Simulation summary

Task: estimate the r2SCAN meta-GGA result for RuSi [Pm-3m] (in uniaxial strain normal to (111), lateral lattice held) (remark: past the first instability in r2SCAN).
Answer: relative change in volume ΔV/V0 under 27% tensile strain 27.0 %, relative change in volume ΔV/V0 under 30% tensile strain 30.0 %, relative change in volume ΔV/V0 under 33% tensile strain 33.0 %, relative change in volume ΔV/V0 under 36% tensile strain 36.0 %, relative change in volume ΔV/V0 under 39% tensile strain 39.0 % and relative change in volume ΔV/V0 under 42% tensile strain 42.0 %